With HSE06, we obtain for a neutral F vacancy (site 3 of 4) in monoclinic thallium indium titanium fluoride (TlInTiF₆) in Cm (36 atoms per supercell) a calculated width of the largest electronic gap close to EF of 2.219 eV, a calculated gap between the highest occupied and lowest unoccupied levels of 0.843 eV, a net μ_spin per cell of 1 μ_B and a highest spin moment of any atom of 0.715 μ_B.
Calculations on the (010) surface of monoclinic thorium zirconium titanium oxide (ThZrTiO₆) in Cm (thickness t = 7.8 Å) with mBEEF yield an electron affinity of 2.83 eV.
With r2SCAN, we obtain for a N atom occupying an O lattice site (next to 1 Mo, 1 Ti and 1 V) in orthorhombic vanadium titanium molybdenum oxide (V₂TiMoO₈) in Immm (1-in-24 replacement) a substitutional energy of 2.96 eV.
Calculations on the (11-20) surface of trigonal copper iron aluminum oxide (Cu₂FeAlO₄) in P-3m1 (thickness t = 4.2 Å) with HSE06 yield a net spin moment of 0.62 μB/atom.
Calculations on the (001) surface of monoclinic intermetallic FeIr₂Ni₈ in C2/m (thickness t = 10.9 Å) with PET-OMat-S (machine-learned potential) yield a surface formation energy of 2.71 J/m^2.
Calculations on monoclinic Zn₇CdS₆Te₂ in Cm with r2SCAN+SOC yield a calculated width of the largest electronic gap close to EF of 1.195 eV and a calculated gap between the highest occupied and lowest unoccupied levels of 1.195 eV.
With r2SCAN, we obtain for a neutral Cu vacancy (10-fold site) in tetragonal barium copper bismuth oxide (Ba₂Cu₃BiO₆) in P4/mmm (48 atoms per supercell) an average outward relaxation of the first-neighbor shell around the defect of 0.350 Å and a largest atomic shift in the host crystal of 0.350 Å.
Calculations on the (010) surface of monoclinic Ba₂CN₂I₂ in C2/m (thickness t = 4.7 Å) with HISS yield an E_vac − E_VBM of 6.34 eV.
With PBEsol, we obtain for the (001) surface of tetragonal intermetallic Ag₈In in I4/mmm (thickness t = 4.1 Å) (remark: doubtful: the k-mesh, or the interpolation on it, may be too coarse) a vacuum work function of 4.45 eV.
Calculations on the (100) surface of orthorhombic lanthanum copper sulfide (LaCuS₂) in Pnma (thickness t = 7.2 Å) with SevenNet-l3i5 (machine-learned potential) yield a surface formation energy of 0.48 J/m^2.
Calculations on B2 TlSm with PBEsol yield a unit-cell parameter a of 3.875 Å. Experiment gives TlSm (Pm-3m) a = 3.813 Å (CsCl type, 298 K).
Calculations on Pt4Cu3 in I4/mmm with TM yield an electronic DOS in a window of about ±0.4 eV centered on the Fermi energy of 0.944 states/eV per atom.
With r2SCAN, we obtain for a Nb atom occupying a Pt lattice site in rhombohedral barium platinum oxide (Ba₄PtO₆) in R-3c (1-in-4 replacement) a unit-cell parameter a of 10.28 Å, a c of 12.76 Å, a doped-site bond distance d_avg, averaged over the 6 nearest neighbours of 2.021 Å and a change in cell volume per atom of 1.131 %.
With r2SCAN, we obtain for Mg8Ga2SnPb in I4/mmm a calculated energy band gap of 0.00 eV.
With r2SCAN, we obtain for the (010) surface of monoclinic intermetallic NbMoAl₆ in C2/m (thickness t = 5.8 Å) a net spin moment of 0.00 μB/atom.
With HSE12, we obtain for Ga substituting for Al (site 2 of 2) in Al2B3As3Sb2 in C2 (1 in 10) an electronic DOS in a window of about ±0.4 eV centered on the Fermi energy of 0.014 states/eV per atom.
Calculations on a Lu atom occupying a Ta lattice site in M-type gadolinium orthotantalate in C2/c (1-in-4 replacement) with PBEsol yield a calculated width of the largest electronic gap close to EF of 3.194 eV and a calculated gap between the highest occupied and lowest unoccupied levels of 0.000 eV.
With HSE06, we obtain for tetragonal yttrium manganese nickel silicide (Y₂Mn₃NiSi₄) in P-4m2 a net spin moment of 1.18 μB/atom.
With r2SCAN, we obtain for the (10-10) surface of hexagonal scandium rhodium aluminum silicide (Sc₃RhAl₃Si₂) in P-62m (thickness t = 17.1 Å) a calculated energy band gap of 0.00 eV.
With LDA+SOC, we obtain for the (100) surface of tetragonal intermetallic CaGa₃Al in I4mm (thickness t = 6.5 Å) an electronic DOS in a window of about ±0.2 eV centered on the Fermi energy of 0.523 states/eV per atom.
With optPBE-vdW, we obtain for a (101) film of intermetallic NiCuIn₄ (film thickness ~7 Å, {111}-oriented with respect to the parent cubic axes, Al in place of the outermost In) an electronic DOS in a window of about ±0.2 eV centered on the Fermi energy of 0.339 states/eV per atom.
With r2SCAN, we obtain for a Sc atom occupying a Ca lattice site in scheelite-type calcium molybdenum oxide in I4₁/a (1-in-8 replacement) a net μ_spin per cell of 1 μ_B and a highest spin moment of any atom of 0.229 μ_B.
Calculations on hexagonal titanium orthosilicate in P6₃mc with PBEsol+U yield an average electron effective mass of 3.14 m0.
Calculations on KBaBi in P63/mmc with PBEsol yield a softest optical mode frequency at q = 0 (negative if unstable) of 48.62 cm⁻¹.
With HSE06, we obtain for an Ag atom occupying a Fe lattice site in monoclinic MoFeLiO₄Cl in P2₁/m (1-in-4 replacement) (remark: doubtful) a calculated width of the largest electronic gap close to EF of 1.632 eV.
With MACE-MPA-0 (machine-learned potential), we obtain for Ni substituting for Au (site 3 of 3) in Pd2Au5Zn in Pbam (1 in 20) a substitutional energy of 0.42 eV.
Calculations on the (11-20) surface of hexagonal intermetallic HfCuZn in P-6m2 (thickness t = 10.7 Å) with r2SCAN yield an average nearest-neighbor distance of 2.562 Å, a separation of the film's two opposite outermost atomic planes of 8.906 Å and a shortest interatomic distance of 2.395 Å.
With PBEsol, we obtain for a neutral N vacancy (site 1 of 3) in rhombohedral hafnium chromium nitride (Hf₄CrN₅) in R-3m (40-site supercell, all Δμ = 0 relative to the elemental phases) a formation energy of 3.21 eV.
With r2SCAN, we obtain for hexagonal hafnium iridium aluminum silicide (Hf₃IrAl₃Si₂) in P-62m a unit-cell parameter a of 6.550 Å, a c of 3.984 Å, a ρ_calc of 9.703 g/cc, an average nearest-neighbor distance of 2.623 Å and a shortest interatomic distance of 2.539 Å.
Calculations on orthorhombic intermetallic CaPtZn₃ in Cmcm with PET-OMAD-S (machine-learned potential) yield a softest optical mode frequency at q = 0 (negative if unstable) of 46.36 cm⁻¹.
With GAM, we obtain for a Cd atom occupying a Cr lattice site in monoclinic sodium scandium chromium selenide (Na₂ScCrSe₄) in P2/m (1-in-4 replacement) (remark: doubtful: the moment doesn't fit the electron count, so bands are partly filled on this k-mesh) a net μ_spin per cell of 8.419 μ_B and a highest spin moment of any atom of 3.328 μ_B.
With HSE06, we obtain for the (110) surface of tetragonal intermetallic Ir₃Rh₂ in I4/mmm (thickness t = 5.7 Å) an electronic DOS in a window of about ±0.2 eV centered on the Fermi energy of 0.964 states/eV per atom.